We ran r2SCAN+U+rVV10 on bismuth iron oxide (BiFe3O6) [R-3] and found that its site magnetic moment (max.) is 3.97 μB, its saturation magnetisation μ_0M_s is 0.00 T and its energy advantage of parallel spin alignment over the best alternative arrangement is -161 meV per magnetic atom.

We ran DFT-r2SCAN on gallium zirconium oxide (GaZrO4) [P2_1/c] and found that its site magnetic moment (max.) is 0.56 μB, its saturation magnetisation μ_0M_s is 0.00 T and its energy advantage of parallel spin alignment over the best alternative arrangement is -4 meV per magnetic atom.

We ran DFT-r2SCAN on thorium titanium niobium antimonide (Th2TiNbSb2) [Immm] and found that its site magnetic moment (max.) is 0.43 μB, its saturation magnetisation μ_0M_s is 0.02 T and its magnitude of the spin polarization at the Fermi level is 4 %.

We ran DFT-PBEsol on the Ti-Co-Pd compound TiCoPd2 [P4mm] (remark: the magnetic order is undecided) and found that its site magnetic moment (max.) is 1.31 μB, its saturation magnetisation μ_0M_s is 0.17 T, its magnitude of the spin polarization at the Fermi level is 78 % and its energy advantage of parallel spin alignment over the best alternative arrangement is 0.0 meV per magnetic atom.

We ran r2SCAN+U+rVV10 on Ga2TiO4Se [Pnma] and found that its site magnetic moment (max.) is 0.34 μB, its saturation magnetisation μ_0M_s is 0.00 T and its energy advantage of parallel spin alignment over the best alternative arrangement is -2 meV per magnetic atom.

When the Co-Ni-Cu compound CoNi2Cu2 [R-3m] is calculated with DFT-r2SCAN (remark: the magnetic order is undecided), the site magnetic moment (max.) is 2.01 μB, the saturation magnetisation μ_0M_s is 0.70 T, the magnitude of the spin polarization at the Fermi level is 62 % and the energy advantage of parallel spin alignment over the best alternative arrangement is 0.0 meV per magnetic atom.

We ran DFT-r2SCAN on Mn2FeGe [Cmcm] and found that its site magnetic moment (max.) is 3.18 μB, its saturation magnetisation μ_0M_s is 1.92 T, its magnitude of the spin polarization at the Fermi level is 14 % and its energy advantage of parallel spin alignment over the best alternative arrangement is 18.2 meV per magnetic atom.

We ran DFT-r2SCAN on Sc3B4C [C2/m] (remark: the magnetic order is undecided) and found that its site magnetic moment (max.) is 0.06 μB, its saturation magnetisation μ_0M_s is 0.02 T and its magnitude of the spin polarization at the Fermi level is 1 %.

We ran r2SCAN+rVV10 on palladium chromium selenide (PdCrSe3) [P2_1/m] (remark: the magnetic order is undecided) and found that its site magnetic moment (max.) is 3.26 μB, its saturation magnetisation μ_0M_s is 0.37 T, its magnitude of the spin polarization at the Fermi level is 30 % and its energy advantage of parallel spin alignment over the best alternative arrangement is 0.0 meV per magnetic atom.

When Mn4Co4Ge7 [I4/mmm] is calculated with DFT-r2SCAN, the site magnetic moment (max.) is 3.68 μB, the saturation magnetisation μ_0M_s is 0.00 T, the magnitude of the spin polarization at the Fermi level is 0.00 % and the energy advantage of parallel spin alignment over the best alternative arrangement is -7.1 meV per magnetic atom.

We ran DFT-r2SCAN on LaV3SiBi [Amm2] (remark: the magnetic order is undecided) and found that its site magnetic moment (max.) is 1.34 μB, its saturation magnetisation μ_0M_s is 0.06 T, its magnitude of the spin polarization at the Fermi level is 5 % and its energy advantage of parallel spin alignment over the best alternative arrangement is -2 meV per magnetic atom.

We ran r2SCAN+rVV10 on gadolinium tin oxide (Gd2SnO5) [Cm] (remark: the magnetic order is undecided) and found that its site magnetic moment (max.) is 6.85 μB, its saturation magnetisation μ_0M_s is 0.00 T and its energy advantage of parallel spin alignment over the best alternative arrangement is -4 meV per magnetic atom.

We ran DFT-r2SCAN on strontium cobalt manganese nitride (SrCoMnN2) [Cmcm] and found that its site magnetic moment (max.) is 3.14 μB, its saturation magnetisation μ_0M_s is 0.41 T, its magnitude of the spin polarization at the Fermi level is 30 % and its energy advantage of parallel spin alignment over the best alternative arrangement is -16 meV per magnetic atom.

When Mn2GeTaSe6 [P3] is calculated with r2SCAN+rVV10 (remark: the magnetic order is undecided), the site magnetic moment (max.) is 4.28 μB, the saturation magnetisation μ_0M_s is 0.23 T, the magnitude of the spin polarization at the Fermi level is 25 % and the energy advantage of parallel spin alignment over the best alternative arrangement is -26 meV per magnetic atom.

We ran r2SCAN+U+rVV10 on Fe2O(AsF6)4 [Pmc2_1] and found that its site magnetic moment (max.) is 3.73 μB, its saturation magnetisation μ_0M_s is 0.00 T and its energy advantage of parallel spin alignment over the best alternative arrangement is -178 meV per magnetic atom.

We ran DFT-HSE06 on NiTeO4 [P2_1/c] and found that its site magnetic moment (max.) is 1.72 μB, its saturation magnetisation μ_0M_s is 0.00 T and its energy advantage of parallel spin alignment over the best alternative arrangement is -13 meV per magnetic atom.

We ran DFT-r2SCAN on CaMnHf2Se6 [R-3m] (remark: the magnetic order is undecided) and found that its site magnetic moment (max.) is 3.53 μB, its saturation magnetisation μ_0M_s is 0.00 T, its magnitude of the spin polarization at the Fermi level is 0.00 % and its energy advantage of parallel spin alignment over the best alternative arrangement is -1 meV per magnetic atom.

We ran DFT-r2SCAN on In2IrO5 [R-3m] (remark: the magnetic order is undecided) and found that its site magnetic moment (max.) is 0.45 μB, its saturation magnetisation μ_0M_s is 0.11 T, its magnitude of the spin polarization at the Fermi level is 90 % and its energy advantage of parallel spin alignment over the best alternative arrangement is 0.0 meV per magnetic atom.

When sodium iron arsenide (NaFe4As12) [Im-3] is calculated with DFT-r2SCAN, the site magnetic moment (max.) is 1.16 μB, the saturation magnetisation μ_0M_s is 0.00 T, the magnitude of the spin polarization at the Fermi level is 0.00 % and the energy advantage of parallel spin alignment over the best alternative arrangement is -6 meV per magnetic atom.

We ran r2SCAN+U on rubidium silver iron fluoride (RbAgFeF6) [P-42_1m] and found that its site magnetic moment (max.) is 4.00 μB, its saturation magnetisation μ_0M_s is 0.00 T and its energy advantage of parallel spin alignment over the best alternative arrangement is -142 meV per magnetic atom.

When strontium copper oxide (Sr4CuO5) [Immm] is calculated with DFT-r2SCAN, the site magnetic moment (max.) is 0.47 μB, the saturation magnetisation μ_0M_s is 0.00 T and the energy advantage of parallel spin alignment over the best alternative arrangement is -82 meV per magnetic atom.

When TiTaFe4SnGe [P4/mmm] is calculated with DFT-r2SCAN, the site magnetic moment (max.) is 1.85 μB, the saturation magnetisation μ_0M_s is 0.00 T, the magnitude of the spin polarization at the Fermi level is 0.00 % and the energy advantage of parallel spin alignment over the best alternative arrangement is -110 meV per magnetic atom.

We ran DFT-r2SCAN on the Ti-Mn-Al compound Ti3Mn4Al [P4/mmm] and found that its site magnetic moment (max.) is 2.67 μB, its saturation magnetisation μ_0M_s is 0.65 T and its magnitude of the spin polarization at the Fermi level is 51 %.

We ran r2SCAN+rVV10 on FeBSe3 [C2/m] (remark: the magnetic order is undecided) and found that its site magnetic moment (max.) is 1.96 μB, its saturation magnetisation μ_0M_s is 0.00 T, its magnitude of the spin polarization at the Fermi level is 0.00 % and its energy advantage of parallel spin alignment over the best alternative arrangement is -2 meV per magnetic atom.